DFT results

compound, symmetry, theory, remark, result
CdAl4Sb4S, No. 160, r²SCAN + spin-orbit coupling, "The undoped crystal's own electrons and holes change the coefficient by 10 μV/K or more up to 10¹⁸ per cm³ at 900 K, and the second set's often at heavier doping and lower temperature too. Those values hang on the gap, and on giving electrons and holes the same relaxation time. r2SCAN usually makes a gap too narrow. HSE06 gives these bands a gap of 1.14 eV", intrinsic a-axis conductivity per unit relaxation time (σa/τ) at T = 600 K 0.00083 ×10¹⁸ per Ω m s; intrinsic a-axis conductivity per unit relaxation time (σa/τ) at T = 900 K 0.021 ×10¹⁸ per Ω m s; ratio of c-axis electrical conductivity to relaxation time at 600 K without doping 0.00062 ×10¹⁸ per Ω m s; ratio of c-axis electrical conductivity to relaxation time at 900 K without doping 0.014 ×10¹⁸ per Ω m s
Ba3Er4O9, No. 155, r2SCAN, -, spontaneous polarisation 0.0 μC/cm²
magnesium bisulfate (Mg(HSO4)2), No. 14, r2SCAN, -, phonon contribution to the Helmholtz free energy (T = 50 K) 130 meV atom⁻¹; phonon contribution to the Helmholtz free energy (T = 100 K) 129 meV atom⁻¹; phonon contribution to the Helmholtz free energy (T = 200 K) 121 meV atom⁻¹; phonon contribution to the Helmholtz free energy (T = 298 K) 109 meV atom⁻¹; phonon contribution to the Helmholtz free energy (T = 600 K) 42 meV atom⁻¹; phonon contribution to the Helmholtz free energy (T = 1000 K) -93 meV atom⁻¹
orthopyroxene-type cobalt(II) metasilicate, -, r²SCAN+U, -, "rms displacement of Co along the a axis at 298 K 0.072 Å; RMS atomic displacement (Co, b axis, 298 K) 0.081 Å; rms displacement of Co along c at 298 K 0.075 Å; rms displacement of Si along the a axis at 298 K 0.061 Å; RMS atomic displacement (Si, b axis, 298 K) 0.062 Å; rms displacement of Si along c at 298 K 0.068 Å"